crystal & system & method & Re-O bond length (avg.) [Å] & Re-C bond length (avg.) [Å] & shortest O···H contact between neighbouring molecules [Å] & smallest intermolecular H–H separation [Å] & shortest C···H contact between neighbouring molecules [Å] & shortest Re···O contact between neighbouring molecules [Å] \\
\hline
solid Re(Me)4O & molecular crystal, space group C2/c, 2 formula units per primitive cell & rev-vdW-DF2 & 1.721 & 2.118 & 2.65 & 2.37 & 3.02 & 3.82 \\